Simulation summary

With DFT (PBEsol), we obtain for V_{Ni} in trinickel silicide (space group Pm-3m) (remark: the same calculation in r2SCAN missed its lab check on diffusion in compounds) a migration barrier of 1.16 eV and an activation energy of diffusion, formation plus migration (stoichiometric crystal at 300 °C) of 2.74 eV.

With DFT-LDA, we obtain for w-GaN:In with In at 8.33% of cation sites ((0001) film, biaxial strain ε = -1%, one quasi-random cation arrangement in a Ga44In4N48 cell) (remark: not checked against measurements) a static permittivity perpendicular to c (at fixed strain) of 9.74 and a static permittivity along c (at fixed strain) of 10.91.